Computed values

trigonal AlGaN₂ in P3m1, Zn_Ga defect, 1 in 9 by PBEsol (remark: doubtful: the moment doesn't fit the electron count, so bands are partly filled on this k-mesh) -> total spin moment per cell 0.832 μ_B, largest atomic spin magnetic moment 0.106 μ_B
hexagonal GaVC₂(11-20) surface in P6₃mc, 8.2 Å film by HSE06 -> EA 3.79 eV
WC-type NbN in P-6m2 by LDA -> heat of formation -1.53 eV/atom [experiment: NbN (hexagonal): formation enthalpy = -1.23 eV/atom]
MoSe2, P substituting for Se in a sheet, 7.14% P by PBEsol -> ionisation energy 5.31 eV
tetragonal PbZrS₂F₂ in P4mm, 2D slab, 1 layer by HSE06@PBE -> calculated direct gap E_g,dir 2.888 eV
FeCo3 in P2/m, (100) surface, 8.4 Å film by PBE -> work function φ 4.39 eV
tetragonal Sr₂RuSnO₆ in I4/m by TPSS (remark: not the ground state; doubtful: it includes the strain energy of another functional's geometry) -> heat of formation -2.05 eV/atom
In4GaSb5 in Imm2 by r2SCAN -> heat of formation -0.23 eV/atom
hexagonal HfTaN₂(11-20) surface in P-6m2, 6.1 Å film by PBE -> work function φ 4.02 eV
cubic Si₃Ge₅ in P-43m by PW91 -> Γ-point frequency of the computational cell's topmost phonon branch 392.9 cm-1, mixing energy relative to Ge and Si in the Fd-3m structure 27.03 meV per atom
Cs2Se in Pnma, (001) surface, 16.0 Å film by LDA (remark: doubtful: it includes the strain energy of another functional's geometry) -> E_surf 0.25 J m⁻²
monoclinic AlGa₃PBi₂Sb in Cm by LAK (remark: doubtful: it includes the strain energy of another functional's geometry) -> heat of formation -0.15 eV/atom